Crystal & Symmetry & System & Functional & Density of electronic states g(E) within roughly 0.4 eV on either side of the Fermi level [states/eV per atom] & Spin polarization near the Fermi level [%] & Total magnetic moment per cell [μ_B] & Largest atomic spin magnetic moment [μ_B] \\
\hline
Sc2Fe3Ir & R-3m & Ni substituting for Fe, 1 in 12 & HSEsol & 0.323 & -20.14 & 26.2 & 2.995 \\